Simulation summary

At the linear response in PBEsol level, AgTe2 (Pa-3) shows a λ_e-ph of 0.93.